VReS4 (P-6m2) by PBE+D3(BJ) → cell volume per atom 16.2 Å³ per atom